Simulation summary

| Compound | System | Functional | Remark | Energy separation from the monolayer MoS₂ VBM up to the (+1/0) transition level [eV] | Energy separation from the monolayer MoS₂ VBM up to the (+1/-1) transition level [eV] |
|---|---|---|---|---|---|
| near-interface hydrogen interstitial in a-Al₂O₃/ML-MoS₂ | 5.7 Å into the amorphous Al2O3 from interface 2, bonded to 1 O at charge +1, bonded to 2 Al at charge -1 | TASK | one site in one model; one charge is only metastable; its depth differs with its charge; the same calculation in HSE06 missed its lab check | 4.20 | 2.01 |